DFT results

At the DFT-PBEsol level, cubic perovskite CsHgF3 (space group Pm-3m) (+2.4% biaxial strain in the (001) plane, other dimensions held) shows an elastic strain energy of 7.090 meV per atom and an average of the two in-plane principal stresses (tension taken as positive) of 2.781 GPa.

At the PBEsol+D3(BJ)-ATM level, zinc-blende BeS (space group F-43m) (-2% uniaxial strain along [001]) shows a computed lowest direct bandgap of 5.453 eV.

According to DFT-PBEsol, AgInSn (space group I4mm) has a ΔH$_f$ of 0.01 eV per atom.

At the DFT-PBEsol level, AlN$_3$Sc$_2$ (space group Cm, No. 8) shows a theoretical density of 3.603 g/cc, a ⟨d$_{NN}$⟩ of 2.013 Å, an a-axis lattice constant of 10.89 Å, a unit cell dimension b of 3.521 Å, a lattice parameter c of 7.640 Å and an interaxial angle β in the conventional cell of 90.82 deg.

Measurements on SiC (F-43m) find a Poisson's ratio of 0.19 (β), a microindentation hardness of 2500 kgf/mm² (β, cubic), a longitudinal speed of sound of 11.2 km/s (cubic) and a Debye temperature of 1200 K (3C, quoted as acoustic-phonon Debye temperature, approximate). Measurements on SiC (phase not stated) find a transverse speed of sound of 7.52 km/s (ceramic, 293 K, sintered). According to DFT (LDA), 3C-SiC (space group F-43m) has a VRH Poisson's ratio of 0.171, a Vickers hardness predicted by an empirical model of 29.00 GPa, a polycrystalline P-wave velocity of 12.18 km s⁻¹, an aggregate shear-wave velocity V$_S$ of 7.678 km s⁻¹ and a Θ$_D$ (elastic) of 1159 K.

According to DFT-PBEsol, a two-dimensional (2D) nanosheet of MoNbTe$_4$ (biaxially strained in plane by +2%) has a WF of 5.13 eV.

At the GFN1-xTB (tight binding) level, ordered WS$_{1.75}$Se$_{0.25}$ (space group P3m1, No. 156) (sheared by +3.6% between the [1$\bar{1}$00] and [0001] axes) shows an orientationally averaged effective hole mass (harmonic average) of 0.753 m_0, an elastic strain energy of 0.871 meV per atom and a τ$_{shear}$ of 0.419 GPa.

According to DFT-PBE, BeO$_2$Zn (space group Pmn2$_1$, No. 31) ((001)-plane biaxial strain: -2%) has a distance from beryllium to the furthest atom in its first coordination sphere of 1.730 Å and a lattice strain Δd/d$_0$ of the (001) planes of 1.667 %.

According to r2SCAN+rVV10, BiCdClHg (space group P3m1, No. 156) (under 0.5 GPa) has a N(E) within ~0.2 eV of E$_F$ of 0.238 states/eV per atom.

At the PET-OMat-S (machine-learned potential) level, ordered Al$_{0.75}$In$_{0.25}$N (space group R$\bar{3}$m, No. 166) (under 20 GPa) shows a cell volume per atom of 8.8 A^3/atom.

According to PBE+U, I$_2$MnO$_6$ (space group P2$_1$, No. 4) has a computed band gap on the k-point mesh, which may exceed the true gap (0 if below 0.1 eV) of 2.62 eV.

At the DFT-r2SCAN level, Cr$_2$FH (space group P$\bar{4}$m2, No. 115) (remark: not the ground state) shows a N(E) within ~0.2 eV of E$_F$ of 0.870 states/eV per atom, an average band velocity magnitude at E$_F$ of 1.840 10⁵ m/s, a spin polarization near E$_F$ of 65.97 % and a largest on-site spin moment of 3.031 Bohr magnetons.

Experiment gives BaO3Ti (P4mm) an electron mass of 6.5 m_e (n-type). According to DFT-PBEsol, rhombohedral BaO$_3$Ti (+3% biaxial strain in (0001), no Poisson relaxation) has an electron band mass of 2.13 m_0.

At the DFT-PBEsol level, ordered SrHf$_{0.5}$Zr$_{0.5}$O$_3$ (space group P4/mmm, No. 123) (in the Sr$_2$HfTiO$_6$ lattice) shows an electron band mass of 0.46 m_0.

According to DFT-PBE, Co$_3$Fe$_5$Nb$_4$ (space group P6$_3$/mmc, No. 194) has a ΔH$_f$ of -0.15 eV per atom.

According to PBE+rVV10L, a sheet of Ge4Te3S has a computed lowest direct bandgap of 0.952 eV.

According to SevenNet-l3i5 (machine-learned potential), AgNi$_2$Sn (space group Fm$\bar{3}$m, No. 225) has a softest optical mode frequency at q = 0 (negative if unstable) of 121.9 cm-1.

According to WC, AlLi$_2$Ti (space group Fm$\bar{3}$m, No. 225) has a N(E) within ~0.2 eV of E$_F$ of 0.571 states/eV per atom and an average band velocity magnitude at E$_F$ of 3.406 10⁵ m/s.

At the DFT-PBE level, C$_3$GePb$_3$Sn (space group R3m, No. 160) (remark: doubtful: it includes the strain energy of another functional's geometry) shows a ΔH$_f$ of 1.10 eV per atom.

When Co2GaMn (Fm-3m) is measured, the ordered moment is 3 μB (L21, for Mn). According to DFT-PBEsol, Heusler Co$_2$GaMn has an elastic tensor component C$_{12}$ of 189.4 GPa, an elastic tensor component C$_{44}$ of 159.9 GPa, a largest on-site spin moment of 2.659 Bohr magnetons, a VRH Poisson's ratio of 0.309, a polycrystalline P-wave velocity of 6.205 km s⁻¹ and an aggregate shear-wave velocity V$_S$ of 3.264 km s⁻¹.

According to DFT-PBEsol, Co$_2$CuO$_2$S$_2$ (space group Imma, No. 74) (+0.5% uniaxial strain parallel to [001]) (remark: doubtful) has a N(E) within ~0.4 eV of E$_F$ of 0.562 states/eV per atom.

According to DFT (LDA), AlAsPSb (space group P3m1, No. 156) (remark: without LO-TO splitting) has an ω$_{max}$(Γ) of 481 cm-1.

According to MACE-MPA-0 (machine-learned potential), CoGe (space group Pnma, No. 62) has a cell volume per atom of 13.2 A^3/atom.

At the DFT-PBE level, Ba2SnTiO6 (space group Fm-3m) shows a ΔH$_f$ of -2.67 eV per atom.

According to PBEsol0, Ba2LaTaO6 (space group C2/m) (+2% biaxial strain in the (001) plane) has a computed lowest direct bandgap of 5.831 eV.

According to SevenNet-l3i5 (machine-learned potential), ordered Y$_3$In$_{0.5}$Ga$_{0.5}$N$_4$ (space group C2/m, No. 12) has an isotropic shear modulus μ (Hill approximation) of 78.81 GPa, an isotropic Young's modulus in the Voigt–Reuss–Hill (VRH) scheme of 204.9 GPa, a VRH Poisson's ratio of 0.300, a polycrystalline P-wave velocity of 6.695 km s⁻¹, an aggregate shear-wave velocity V$_S$ of 3.576 km s⁻¹ and a Θ$_D$ (elastic) of 493.7 K.

According to SevenNet-0 (machine-learned potential), AlGa$_2$N$_3$ (space group P3m1, No. 156) (+1.6% uniaxial strain parallel to [0001]) has a cell volume per atom of 11.5 A^3/atom.

At the DFT-PBEsol level, SnTe$_2$ (space group I$\bar{4}$2d, No. 122) shows a ΔH$_f$ of -0.04 eV per atom.

At the DFT-r2SCAN level, corundum-type O$_3$Ti$_2$ (space group R$\bar{3}$c, No. 167) (in the Fe$_2$O$_3$ lattice) shows a ⟨d$_{NN}$⟩ of 1.990 Å and an average Ti-site bond length (3 nearest neighbors) of 1.990 Å.

According to GFN1-xTB (tight binding), In3GaN4 (space group P3m1) (-1% biaxial strain in the (0001) plane) has a cell volume per atom of 15.9 A^3/atom.

At the DFT-PBE level, Ge$_8$Ti$_3$W (space group Amm2, No. 38) (remark: doubtful: it includes the strain energy of another functional's geometry) shows a ΔH$_f$ of -0.09 eV per atom.

According to DFT-PBEsol, RbLiTa2O6 (space group P4/mmm) has a cell volume per atom of 12.6 A^3/atom.